DFT results

B2GP-PLYP-D3(BJ)//ωB97X-D3(BJ) run on dissociative ionization of gas-phase C₂F₂ by electron impact to give C₂F⁺ + F + 2e⁻, parent molecule: difluoroacetylene (remark: this method's mean absolute error is over its lab check's limit) finished: reaction threshold energy from thermochemistry at 0 K = 16.58 eV
HSE06 on r2SCAN geometries run on amorphous In-Ga-Zn oxide (In:Ga:Zn = 1:1:2), Zn atom (bonded to 4 O; 3.65 Å from the defect) at interstitial H (charge +1; as a hydroxyl; nearest metals Zn at 2.4 Å, Zn at 2.6 Å, Zn at 2.9 Å, In at 2.9 Å and In at 3.4 Å) (remark: such values missed their lab check; a learned potential made the glass) finished: ⁶⁷Zn quadrupole coupling C_Q (eQV_zz/h) = 17.8 MHz
r2SCAN+rVV10 run on supported Mo2 cluster on SiO₂(101) in the α-cristobalite phase, terminated with 4.9 Si-H groups/nm² (remark: this method missed its lab check; reactions weren't searched for, so a lower one may exist) finished: energy of the configuration with broken surface bonds relative to the lowest-energy intact one = -1.80 eV
transition-state theory on rev-vdW-DF2//r2SCAN+rVV10 run on clean Mo(110) surface, reaction EtOH → OEt* + H* (by O-H scission; EtOH = ethanol), 1.12 nm² periodic slab, gas held at 10 Pa (remark: this method missed its lab check on sticking probabilities) finished: log10(net TOF / s⁻¹) at 150 °C, without competing reactions = 4.6, log10(net TOF / s⁻¹) at 250 °C, without competing reactions = 4.5, log10(net TOF / s⁻¹) at 350 °C, without competing reactions = 4.5, log10(net TOF / s⁻¹) at 450 °C, without competing reactions = 4.5
rev-vdW-DF2//r2SCAN+rVV10 run on Ta(110) with 4.9×10¹⁴ cm⁻² Cl adsorbed on the terrace, etch step *TaCl3 + *Cl → TaCl4(g) (the Ta is an adatom, and takes Cl from the terrace), 1.23 nm² surface cell (remark: not checked against measurements; the product is barely a minimum) finished: reaction energy with the products still adsorbed = 0.41 eV
optB88-vdW//rev-vdW-DF2 run on the reaction CO2* → CO* + O* on Mo/N-terminated β-Mo2N(001) (remark: the same calculation in rev-vdW-DF2 missed its lab check; the barrier may be too low, as DFT didn't follow the whole path) finished: activation energy from the adsorbed reactant = 0.54 eV, transition-state level on the energy profile, with the gas-phase reactant as zero = -1.39 eV
HSE06 run on hydrogen interstitial close to the amorphous Al₂O₃/amorphous InGa₃Zn₂O₈ interface, site in a-InGa₃Zn₂O₈ at 0.6 Å from interface no. 1, bound to 1 O in the +1 state and to 1 Zn in the -1 state, Fermi energy at the a-InGa₃Zn₂O₈ valence band edge, vs. H₂ molecules (remark: one site in one model; not checked against measurements) finished: formation energy, charge state 0 = 2.32 eV, formation energy, charge state -1 = 3.94 eV
ωB97X-D3(BJ) run on post-reaction complex of the ligand exchange Ga(C₂H₅)₃ + SiH₂Cl₂ → Ga(C₂H₅)₂Cl + SiH₂ClCH₂CH₃ in the gas phase, singlet spin state finished: Si–C separation for the bond created by the reaction = 1.85 Å, Si-C MBO (bond formed on reaction) = 1.11
r2SCAN-D4//ωB97X-D3(BJ) (ωB97X-V for some structures) run on gas-phase oxygen transfer Ru(PhEt) + N2O → RuO(PhEt) + N2, PhEt: ethylbenzene (remark: the same calculation in ωB97M-V missed its lab check on activation energies; a lower saddle may exist) finished: enthalpy change from the isolated reactants to the transition state of step 2 of 2 on the S = 1 surface at 298 K = -103.0 kJ/mol
HSE06 on r2SCAN geometries run on low-density non-crystalline InGaZnO₄ (mass density 5.24 g/cm³), O atom (bonded to 1 In and 2 Zn; to 2 In and 2 Zn without the defect; 2.89 Å from the defect) at interstitial H (charge -1; as a hydroxyl; nearest metals Ga at 2.5 Å, In at 2.6 Å, Zn at 2.8 Å, In at 3.0 Å and In at 3.1 Å) (remark: such values missed their lab check; a learned potential made the glass; metals trap two of the electrons, and in HSE06 such forms are almost never as stable as charge +1; the sign means little, as η is near 1) finished: ¹⁷O C_Q = 5.13 MHz
B2GP-PLYP-D3(BJ)//ωB97X-D3(BJ) run on gaseous RuO2F⁺, triplet, cation of: fluorodioxoruthenium (remark: the singlet is spin-contaminated, so the true gap may differ much; a ground state's spin is unsure; spin-contaminated) finished: ΔE_elec(singlet − triplet) = 0.12 eV
r2SCAN run on Te migration in bulk fcc Ag (remark: this method missed its lab check) finished: Em of the substitutional Te–Ag vacancy pair = 0.67 eV
PBE0-D3(BJ) on r2SCAN+rVV10 geometries run on fluorine-doped silicate glass (SiOF) with 7 at% F (Si₃₆F₈O₆₈ supercell), reaction Si-F + NH3 → Si-NH2 + HF of one molecule with one Si-F bond, single representative bond, r = 1.58 Å, attacked Si: r(Si-F) = 1.58 Å, r(Si-O) = 1.61/1.61/1.61 Å, leaving F: bound to 1 Si (remark: the same calculation in r2SCAN+rVV10 missed its lab check on reaction energies; the glass is a bond-switching model) finished: reaction energy ΔE (from the isolated molecule and bare glass, byproduct released as gas, negative if favorable) = 0.66 eV
HSE06 on r2SCAN geometries run on a-In-Ga-O (cation ratio In:Ga = 2:1), O atom (bonded to 2 In and 1 Ga; to 2 In and 2 Ga without the defect; 2.52 Å from the defect) at interstitial H (charge -1; as a hydroxyl; nearest metals Ga at 2.3 Å, In at 2.6 Å, Ga at 2.7 Å, In at 3.0 Å and Ga at 3.5 Å) (remark: such values missed their lab check; a learned potential made the glass; it may ionize in a larger cell; metals trap two of the electrons, and in HSE06 such forms are almost never as stable as charge +1; includes a lasting rearrangement of the glass) finished: ¹⁷O C_Q = 5.29 MHz
B2GP-PLYP-D3(BJ)//ωB97X-D3(BJ) run on gaseous pyrrolidine finished: IE_v = 8.91 eV, adiabatic ionization energy = 7.85 eV
r2SCAN run on ordered Ge₀.₂₅Si₀.₇₅ [P4̄m2, no. 115], Zr_Ge center, ordered alloy (remark: may be far off, from a poor partition) finished: Bader charge of the Zr atom in charge state 0 = 1.39 e
rev-vdW-DF2//r2SCAN+rVV10 run on Ge(111) with one Br bonded to every outermost Ge atom, etch step (*Ge)2GeBr2 + HBr(g) → (*Ge)GeBr3 + *GeH (HBr breaking the Ge-Ge back bond; once the site has reacted with 1 Br2), 1.25 nm² surface cell (remark: not checked against measurements; an adsorbed atom starts beneath the surface; includes the strain of a crowded layer; other bonds change too) finished: reaction energy with the separated reactants as the zero of energy = -1.72 eV
PBEsol run on wurtzite MgO with 8 Be for Mg in 16 formula units, one quasi-random cell, stress-free (remark: not checked against measurements; the rock-salt cell is probably only metastable; the wurtzite cell's phonons weren't tested) finished: energy relative to the rock-salt phase = -161.6 meV per formula unit
RPBE//rev-vdW-DF2 run on CH₂C* → CHC* + H* on Ru(101̄5) finished: activation energy from the adsorbed reactant = 0.29 eV
r2SCAN+rVV10 run on polar Pca2₁ ZrO₂ containing Mg on 3.12% of cation sites together with compensating O-site vacancies on 1.56% of O sites, (111) film, εxx = εyy = -2%, single SQS cell (Zr₃₁MgO₆₃) (remark: not checked against measurements) finished: computed energy gap (counting any defect levels) = 4.02 eV
PBEsol ΔSCF on r2SCAN+rVV10 geometries run on clean Rh(111) surface, N atom (in H3N2; bonded to 2 H and N, and to Rh of the surface) of the adsorbed product of the step N2H4 → NHNH2* + H* (N2H4 dissociates at a bond to H), adsorbed at a surface density of 1.01 × 10¹⁴ per cm² (remark: the product may have lower forms) finished: binding energy of the N 1s photoemission line (zero at the Fermi level, calibrated using one measured line) = 400.55 eV
r2SCAN with HSE06 band edges run on periclase (magnesium monoxide), Fᵢ center, chemical potentials referenced to the elemental phases (remark: a lower state may be missing; not checked against measurements) finished: midgap formation energy = 1.48 eV, defect charge state q (EF at midgap) = -1 e
r2SCAN+rVV10 run on a free-standing (10-10) film of 12 cation layers cut from α (corundum, R-3c) Al2O3, indexed on a 4.8 × 4.8 × 13.0 Å cell, with 2 NH3 taken up on each face per 62 Å² cell (remark: not checked against measurements) finished: expansion (+) or contraction (−) of the 1–2 cation layer spacing relative to bulk (numbering starts at the outermost layer, both faces averaged) = -2.6 %, expansion (+) or contraction (−) of the 2–3 cation layer spacing relative to bulk (numbering starts at the outermost layer, both faces averaged) = 3.4 %, expansion (+) or contraction (−) of the 3–4 cation layer spacing relative to bulk (numbering starts at the outermost layer, both faces averaged) = -0.9 %, expansion (+) or contraction (−) of the 4–5 cation layer spacing relative to bulk (numbering starts at the outermost layer, both faces averaged) = 0.3 %, expansion (+) or contraction (−) of the 5–6 cation layer spacing relative to bulk (numbering starts at the outermost layer, both faces averaged) = -0.2 %, expansion (+) or contraction (−) of the 6–7 cation layer spacing relative to bulk (numbering starts at the outermost layer, both faces averaged) = 0.2 %
ωB97M-V//ωB97X-D3(BJ) run on the gas-phase dissociation SnCl2(NCMe)⁺ → SnCl(NCMe) + Cl⁺, NCMe: acetonitrile (remark: not checked against measurements) finished: ΔE_diss(0 K) = 8.57 eV